Simulation summary

Compound & Method & Remark & Energy change on adsorbing an isolated atom on the surface (negative if bound) [eV] \\
\hline
a single Co adatom on Al(111) with Pt in a quarter of its top layer & RPBE & the same calculation in r2SCAN+rVV10 missed its lab check on metal adatoms; a lower site may have been missed; the adatom is metastable, as it's lower once it enters or rearranges the surface; functionals disagree on its spin; the added element's arrangement is assumed & -3.212 \\
isolated W adatom on Cu(111) whose top layer contains Mg at a fraction of 1/4 & RPBE & the same calculation in r2SCAN+rVV10 missed its lab check on metal adatoms; functionals disagree on its spin; the added element's arrangement is assumed & -3.186 \\
a single Zn adatom on Si(111), with one Cl on each top Si atom & r²SCAN+rVV10 & this method missed its lab check on metal adatoms & -0.105 \\
one Pb adatom on TiN(111) fully covered with NH at the bulk-continuation N sites & rev-vdW-DF2 & the same calculation in r2SCAN+rVV10 missed its lab check on metal adatoms; an idealized termination & -1.893 \\
P/W(211) (single adatom) & GGA-PBEsol & not checked against measurements & -6.488 \\
Ir/Pt(111) (single adatom) & RPBE & the same calculation in r2SCAN+rVV10 missed its lab check on metal adatoms & -4.309 \\
single Fe adatom supported on a MoSe₂ monolayer sheet & r²SCAN+rVV10 & this method missed its lab check on metal adatoms & -1.659 \\
lone Na ad-atom directly on RuAl(110), with no layer in between & rev-vdW-DF2 & the same calculation in r2SCAN+rVV10 missed its lab check on metal adatoms & -2.086 \\
a single Pd adatom on diamond(111), with one H on each top C atom & r²SCAN+rVV10 & this method missed its lab check on metal adatoms & -1.131 \\
lone Mg ad-atom directly on InP(110), with no layer in between & GGA-PBEsol & the same calculation in r2SCAN+rVV10 missed its lab check on metal adatoms; the adatom is metastable, as it's lower once it enters or rearranges the surface & -1.682 \\
Hf/Pd(111) (single adatom) & RPBE & the same calculation in r2SCAN+rVV10 missed its lab check on metal adatoms; the slab's magnetism may be an artefact & -6.830 \\
a single W adatom on Ru(0001) with Cu in a quarter of its top layer & GGA-PBEsol & the same calculation in r2SCAN+rVV10 missed its lab check on metal adatoms; the added element's arrangement is assumed & -7.837 \\
lone Re ad-atom directly on AlN(101̄0), with no layer in between & rev-vdW-DF2 & the same calculation in r2SCAN+rVV10 missed its lab check on metal adatoms; functionals disagree on its spin & -2.894 \\
a single Cr adatom on Ta(100) & GGA-PBEsol & the same calculation in r2SCAN+rVV10 missed its lab check on metal adatoms; functionals disagree on its spin & -4.082 \\
individual Ag adatom on Ni(111) at +1.5% (tensile) in-plane biaxial strain & r²SCAN+rVV10 & this method missed its lab check on metal adatoms & -2.824 \\
Au/Mo(211) (single adatom) & RPBE & the same calculation in r2SCAN+rVV10 missed its lab check on metal adatoms & -3.373 \\
isolated Zn adatom on clean β-Si₃N₄(0001) & HSE06+D3(BJ)//r²SCAN+rVV10 & the same calculation in r2SCAN+rVV10 missed its lab check on metal adatoms; the adatom is metastable, as it's lower once it enters or rearranges the surface; it lies within the top layers, so is no ordinary adatom; the surface is metastable, as it has a lower form & -1.744 \\
single V adatom supported on a WSe₂ monolayer sheet & rev-vdW-DF2 & the same calculation in r2SCAN+rVV10 missed its lab check on metal adatoms & -1.772 \\
Cu/Ag(110) (single adatom) & GGA-PBEsol & the same calculation in r2SCAN+rVV10 missed its lab check on metal adatoms & -3.351 \\
Y/Ti(0001) (single adatom) & r²SCAN+rVV10 & this method missed its lab check on metal adatoms & -4.619 \\